Simulation summary

Formula  Symmetry  System  Method  Remark  Result
Zr₄Co₇Ge₆  Im-3m, no. 229  Ga at the Co position (6-fold site), 1 of 14 replaced  PBEsol  -  electronic density of states near the Fermi level (within about 0.4 eV) 0.667 states/eV per atom
ordered Sc₂As₀.₅Sb₀.₅Bi  P2/m, no. 10  -  HSE06  -  electronic density of states near the Fermi level (within about 0.4 eV) 0.142 states/eV per atom
Y2Au3Zn4Al  C222  -  PBEsol  -  electronic density of states near the Fermi level (within about 0.4 eV) 0.461 states/eV per atom
Ti₂AlC MAX phase  P6₃/mmc, no. 194  Ca at the Ti position, 1 of 16 replaced  PBEsol  -  electronic density of states near the Fermi level (within about 0.4 eV) 0.485 states/eV per atom
MnCoGa₂  I4/mmm, no. 139  Sn at the Ga position, 1 of 16 replaced  PBEsol  -  electronic density of states near the Fermi level (within about 0.4 eV) 0.682 states/eV per atom; net spin magnetic moment per cell 0.001 μB; largest local magnetic moment (spin contribution) 2.630 μB
Ni₂AuGa  P4/mmm, no. 123  Pb at the Ga position, 1 of 8 replaced  PBEsol  doubtful: the average over energy may be far from the value at the Fermi level itself, and can even change the other way  electronic density of states near the Fermi level (within about 0.4 eV) 0.462 states/eV per atom
La₂Ir₃PtSn₄  P-4m2, no. 115  -  MS-PBEl  -  electronic density of states near the Fermi level (within about 0.4 eV) 0.635 states/eV per atom
ordered TiNbSi₁.₂₅Ge₀.₇₅  Pm, no. 6  neutral Nb vacancy defect (next to 2 Ge, 2 Nb, 6 Si and 2 Ti), 32-atom supercell  HSE06  -  electronic density of states near the Fermi level (within about 0.4 eV) 0.428 states/eV per atom
Sc₅Pd₄Si₆  C2/m, no. 12  W at the Sc position (12-fold site), 1 of 10 replaced  r2SCAN+D3(BJ)  -  electronic density of states near the Fermi level (within about 0.4 eV) 0.373 states/eV per atom
MnFe2Si  Fm-3m  Co substituting for Fe, 1 in 16  r2SCAN  doubtful  electronic density of states near the Fermi level (within about 0.4 eV) 0.660 states/eV per atom; spin polarization around the Fermi energy 86.50 %; net spin magnetic moment per cell 25 μB; largest local magnetic moment (spin contribution) 2.880 μB
Ta₆WMo₅  Immm, no. 71  Sc at the Ta position (next to 7 Mo and 1 W), 16.7% Sc-doped  v2-sregTM  -  electronic density of states near the Fermi level (within about 0.4 eV) 1.000 states/eV per atom
WAl₄  Cm, no. 8  In at the W position (11-fold site), 1 of 9 replaced  PBEsol  -  electronic density of states near the Fermi level (within about 0.4 eV) 0.272 states/eV per atom
Ta₃ReSe₈  Imm2, no. 44  As at the Se position (site 3 of 4), 12.5% As-doped  r2SCAN  -  electronic density of states near the Fermi level (within about 0.4 eV) 0.362 states/eV per atom
V₆IrNi  Pm-3, no. 200  Mn at the Ir position, 1 of 4 replaced  OFR2  -  electronic density of states near the Fermi level (within about 0.4 eV) 0.968 states/eV per atom
Sc₆GeSe₂S₃  C2/m, no. 12  -  HSE06  -  electronic density of states near the Fermi level (within about 0.4 eV) 0.360 states/eV per atom
Cs₂PdCuCl₆  I4/mmm, no. 139  neutral interstitial Cs, 30-atom supercell  PBEsol  -  electronic density of states near the Fermi level (within about 0.4 eV) 0.195 states/eV per atom